Calculations on SrRh6Se8 (R-3) with DFT (r2SCAN) yield a CIE L* of 75, a colour parameter a* of -2, a b* coordinate in CIELAB colour space of 4 and a colour coordinate C* (CIELAB) of 5.

Calculations on Sc4PtAg3 (P4/mmm) with DFT (r2SCAN) yield a ΔEf of -0.54 eV per atom.

With r2SCAN+rVV10, we obtain for AuGeTe (Pmn2_1) a per-atom electron population of the occupied Te(5s) states of 1.9, a centroid of the occupied Te 5s PDOS (EF = 0) of -11.44 eV, a per-atom electron population of the occupied Te(5p) states of 4.2 and a centroid of the occupied Te 5p PDOS (EF = 0) of -3.02 eV.

Calculations on Sc2Sb (P4/nmm) with DFT (r2SCAN) yield a bulk modulus B of 77 GPa.

With DFT (r2SCAN), we obtain for Ca2CuAuAs2 (P-6m2) a Fermi-level DOS including spin-orbit effects of 0.016 per eV per atom.

With r2SCAN+rVV10, we obtain for C24H28B2CaN16O2 (P-1) a ⟨q_Bader⟩(Ca) of 1.65 e, a ⟨q_Bader⟩(B) of 2.32 e, a ⟨q_Bader⟩(C) of 0.60 e, a ⟨q_Bader⟩(O) of -1.32 e, a ⟨q_Bader⟩(N) of -1.44 e and a ⟨q_Bader⟩(H) of 0.18 e.

With r2SCAN+rVV10, we obtain for Y2N (R-3m) a maximum integrated spin magnetization within an atomic sphere of 0.13 μB.

With r2SCAN+rVV10, we obtain for Ag2ZnP2S6 (C2/c) an electron m* (∥ b) of 0.22 m₀, an electron effective mass m* along a direction tilted 2° from the reciprocal axis a* of 0.24 m₀ and a conduction-band effective mass at 2° from the c axis of 1.9 m₀.